Simulation summary

a 5-atom Au cluster on monolayer 1T-SnS2 (lowest flat-lying form) was studied in r2SCAN+rVV10 (remark: the flat form isn't level), where its shortest Au-Au distance within the cluster equals 2.64 Å, its shortest distance to a surface S atom equals 2.33 Å, its net Bader charge on the cluster equals 0.27 e, its net Hirshfeld spin moment on the cluster equals 0.0 μB and its adhesion energy against the free cluster frozen in this shape (positive if bound) equals 3.06 eV.
Within rev-vdW-DF2, CH3CH2I* → C2H5* + I* on Rh(111) already carrying 3.0 × 10¹⁴ PF3/cm² (slab area 1.01 × 10⁻¹⁴ cm² per cell) is found to have a C-I distance in the transition state (breaking bond) of 2.62 Å, a magnitude of the transition state's imaginary frequency (rigid slab) of 287 cm-1, a net Bader charge on the adsorbate in the transition state of 0.26 e and a zero-point correction to the forward barrier of -0.08 eV.
Within HSE06 ΔSCF on r2SCAN+rVV10 geometries, a C atom (in C2H6N; bonded to 3 H and N; one of 2 alike) of reacted Hf(NMe2)4 (split into C6H17HfN3 (on N and Si), H (on N) and C2H6N (on Si)) on clean (10-10) surface of β-Si3N4 (surface concentration Γ = 0.76 nm⁻²) (remark: its lab check passed, but had no case like this; other products may be lower) is found to have a core-level C 1s binding energy (from the vacuum level of the adsorbate-free surface, calibrated to one measured line) of 291.61 eV.
Al on Zr's site next to Y on Zr's site in monoclinic ZrO2 in P21/c (charge -1, spin 1/2, about C1 symmetry, nucleus: Y with 7 O at 2.16 to 2.57 Å, part of the defect, 2.57 Å from the atom with the most spin) was studied in DD-PBE0 on HSE06 geometries (remark: this charge is never the stable one), where its net spin on the atom (in its Voronoi cell) equals 0.008 electrons.
the gas-phase dissociation AlMe2(CH2Ph) → AlMe2 + CH2Ph was studied in CCSD(T)//ωB97X-D3(BJ) (remark: not checked against measurements), where its bond dissociation energy at 0 K equals 3.10 eV.
Ta atom migration along the coincidence-matched Ir(111)/TiN(111) heterointerface with Ti-terminated TiN (16:13 surface unit cells, twist angle 13.9°, in-plane strain in TiN of 0.8% and 0.8%) was studied in RPBE (remark: the same calculation in r2SCAN missed its lab check; an idealized interface), where its energy of the substitutional Ta above the most stable state of Ta there equals 0.00 eV.
An O atom (bonded to 2 In, 1 Ga and 1 Zn at 1.82 to 2.53 Å) in In-Ga-Zn oxide (amorphous, 2:1:2 metal atomic ratio) (melt-quench model no. 5, without defects) was studied in LAK on r2SCAN geometries (remark: such values missed their lab check; a learned potential made the glass), where its quadrupole coupling C_Q of ¹⁷O equals 2.61 MHz.
Within optB88-vdW//rev-vdW-DF2, the transfer of one hydrogen atom from HCHO* to the surface, leaving HCO*, on Ru(0001) initially covered with 1.9 Cp rings/nm² (slab area 1.59 × 10⁻¹⁴ cm² per cell) (remark: the same calculation in rev-vdW-DF2 missed its lab check on clean surfaces' barriers; a reactant or product has no intact minimum; the clean surface's cell may differ in width) is found to have an energy of the transition state less that on the clean surface, both relative to the gas of -0.03 eV.
Within RPBE, a single Co adatom on uncoated NiAl(110) (remark: the same calculation in r2SCAN+rVV10 missed its lab check on metal adatoms) is found to have an adsorption energy from the free atom (negative if bound) of -2.949 eV.
Within DD-r2SCAN, a complex of a Si-for-Al substitution and a S-for-N substitution in wurtzite aluminium nitride in P6_3mc, #186 (most stable configuration of each charge state) (remark: not checked against measurements) is found to have a transition level above valence band (+1/0) of 4.99 eV, a pressure coefficient of the transition level's height above the valence band (+1/0) of 15 meV/GPa and a pressure coefficient of the transition level's depth below the conduction band (+1/0) of 29 meV/GPa.
Within PBEsol on r2SCAN geometries, a single interstitial Pd atom in a-InGaZnO4 (charge state +2, averaged over cells) (remark: not checked against measurements; a learned potential made the glass; a saddle is unconfirmed; a lower path may be missing) is found to have a barrier to migrate 10 Å from its lowest site of 2.81 eV.
Within optB88-vdW on rev-vdW-DF2 geometries, an ordered monolayer of the thiol C11H24OS (R-SH → RS* + H*, R = 11-hydroxyundecyl, H* on a surface anion) on bare wurtzite ZnO(10-10) (3.98 molecules per nm², 2 per cell) (remark: this kind of calculation missed its lab check; such changes were mostly too negative) is found to have a change in work function on coating (the step in the vacuum level, with no band bending) of -0.94 eV.
Within r2SCAN+rVV10, the band of the bend of OH bonded to Ga and In (the 4th highest in wavenumber of 4 such; 2 modes per cell) at the reacting site after the step O-H* + WF6 → O-WF5* + HF on amorphous InGaZnO4 surface with 6.9 OH groups per nm² (computational cell 1.2 nm² in area) (remark: one small patch, and a learned potential made the glass; the product may have lower forms) is found to have a share of the named motion in the band of 26 %.
Within r2SCAN, Si,Ti-codoped polar orthorhombic ZrO2 (Pca2₁) with 3.12% Si and 3.12% Ti on the cation sites (σ = 0, Zr30SiTiO64 SQS (one configuration), monodomain, direction 1 = longest axis, direction 3 = +P defined from the fluorite structure) (remark: not checked against measurements; the polar phase is strongly distorted; functionals disagree widely) is found to have a piezoelectric constant e33 of -1.82 C/m².
Within PBEsol on rescaled r2SCAN geometries, a free-standing 1.5 nm thick (100) film of Nb3Al in Pm-3n (11 atomic layers, both faces Al/Nb-terminated) (remark: this method missed its lab check on elements' work functions) is found to have a work function of 4.28 eV.
The etch step (*Ge)2(*GeH)Ge(CH3) + HCl(g) → (*Ge)2GeCl(CH3) + *GeH2 (HCl breaking the Ge-Ge dimer bond) on Ge(100)-(2×1), with one H on each dimer atom (1.28 nm² cell) was studied in HSE06-D3(BJ)//r2SCAN+rVV10 with a ωB97M-V cluster correction (remark: r2SCAN+rVV10 missed its lab check on barriers), where its activation barrier (from the adsorbed state) equals 1.48 eV, its transition-state energy (relative to the separated reactants) equals 1.34 eV, its reverse barrier equals 1.84 eV and its overall barrier (largest rise from any state to a later one) equals 1.48 eV.
the Au(001)/P4mm-PbZr0.5Ti0.5O3(001)/Au(001) junction in short circuit (17 cation layers thick, (Zr,Ti)O2-terminated, ordered alloy, fcc Au electrodes strained to the film, abrupt single-domain model) was studied in LDA on r2SCAN+rVV10 geometries (remark: the same calculation in HSE06 missed its lab check; sensitive to the k-mesh), where its electron barrier (interface that the polarization points away from) equals 1.70 eV, its electron barrier (interface that the polarization points toward) equals 0.57 eV, its hole barrier (interface that the polarization points away from) equals 0.66 eV and its hole barrier (interface that the polarization points toward) equals 1.79 eV.
An O atom (bonded to 4 Zn at 1.89 to 2.18 Å) in amorphous Ga-Zn oxide (Ga:Zn = 1:5) (defect-free, quenched sample 4) was studied in r2SCAN with semicore states (remark: such values missed their lab check; a learned potential made the glass), where its quadrupole coupling C_Q of ¹⁷O equals 2.40 MHz.
A complex of a N-for-O substitution and a N-for-O substitution in B1 magnesia (charge -1, spin 1/2, about D2h symmetry, nucleus: N with 6 Mg at 2.09 to 2.12 Å, part of the defect and with the most spin, mean of 2 alike) was studied in r2SCAN on HSE06 geometries, where its quadrupole coupling eQVzz/h of ¹⁴N equals 3.77 MHz and its net spin on the atom (in its Voronoi cell) equals 0.438 electrons.
a short-circuited metal-insulator-metal stack (metal: Mo(110), insulator: wurtzite ZnO(0001)) (8 cation planes, bcc Mo electrodes strained to the film, single domain) was studied in r2SCAN+rVV10 (remark: not checked against measurements; an interface reacted; carriers spilled into the film in r2SCAN+rVV10, so barriers and fields reflect a pinned band edge, not the interface), where its out-of-plane zero-field polarization of the structure in the film's middle (counted from the layered hexagonal structure) equals 85.6 μC/cm² and its electric displacement field in the film's middle equals 85.9 μC/cm².
Within PBE0-D3(BJ)/SMD//B3LYP-D4, the Si-N cleavage reaction in silicon nitride wet etching by aqueous OH⁻ (model cluster Si(OH)3-NHSi(NH2)3) (3 additional explicit water molecules, 1 M etchant, associative pathway, not the lowest path found) (remark: this method missed its lab check; ωB97M-V's Si-N barriers are far below those from measured etch rates) is found to have a Gibbs energy barrier at 25 °C (largest rise from the reactants or any minimum reached first) of 53.2 kJ/mol.
Within r2SCAN, O-vacancy defect near the interface between HfO2 and GaN(0001) (Ga-face (0001) GaN/a-HfO2 interface 1, site 0.8 Å into the HfO2, bonded to 1 Ga + 2 Hf) (remark: one site in one model; one charge is only metastable; includes a wider rearrangement of the stack; not converged with the cell's size; the same calculation in HSE06 missed its lab check) is found to have a transition level above valence band of GaN (0/-1) of 3.64 eV.
V_As near the In0.5Ga0.5P/GaAs(001) interface, with the In0.5Ga0.5P pseudomorphic (2.1 Å deep in GaAs, measured from interface 1, 4-fold coordinated by Ga) was studied in HSE06 (remark: one site in one model; a metastable level; this method missed its lab check), where its vertical level above valence band of GaAs (charge +3 to +2) equals 0.39 eV, its relaxation energy after the vertical transition (charge +3 to +2) equals 0.32 eV, its vertical level above valence band of GaAs (charge +2 to +3) equals -0.34 eV, its relaxation energy after the vertical transition (charge +2 to +3) equals 0.41 eV and its mass-weighted displacement ΔQ between the charge states (+3/+2) equals 4.8 amu^½ Å.
Within r2SCAN+rVV10, one adsorbed ruthenium atom at a step with a triangular microfacet (B type) on the (111) surface of gold (remark: this method missed its lab check on barriers; the adatom is metastable, as it's lower once it enters or rearranges the surface; a lower route may have been missed) is found to have a barrier for descending the step by a hop, from its upper edge of 0.555 eV.